Computed values

crystal; symmetry; case; functional; remark; formation enthalpy [eV]
intermetallic W₂Ir₉Pt; No. 123; neutral W vacancy defect, supercell size: 48 atoms, reference: pure elements; r2SCAN; -; 3.17
magnesium aluminum selenide MgAl₂Se₄; No. 82; neutral Al vacancy defect (site 1 of 2), supercell size: 35 atoms, reference: pure elements; HSE06; doubtful: it includes the strain energy of another functional's geometry; 5.70
Al₈PAs₅Sb₂; No. 8; neutral Al vacancy defect (site 1 of 8), supercell size: 32 atoms, reference: pure elements; LDA; doubtful: it includes the strain energy of another functional's geometry; 3.42
iron palladium aluminum boride Fe₂PdAl₂B₂; No. 65; neutral B vacancy defect, supercell size: 35 atoms, reference: pure elements; r2SCAN; doubtful: it includes the strain energy of another functional's geometry; 0.81
copper aluminum phosphide Cu₅AlP; No. 123; neutral Cu vacancy defect (12-fold site), supercell size: 28 atoms, reference: pure elements; SevenNet-0 (machine-learned potential); doubtful: it relaxed to a cell whose proportions differ from the given one's by over 8%; 0.62
Zn₇S₆Se; No. 160; neutral S vacancy defect (site 2 of 6), supercell size: 42 atoms, reference: pure elements; r2SCAN; -; 4.14
intermetallic Cu₄In₃Sn; No. 25; neutral In on the Sn site, supercell size: 32 atoms, reference: pure elements; LDA; doubtful: it includes the strain energy of another functional's geometry; -0.07
barium platinum telluride BaPtTe; No. 194; neutral Pt vacancy defect, supercell size: 24 atoms, reference: pure elements; TM; doubtful: it includes the strain energy of another functional's geometry; -0.14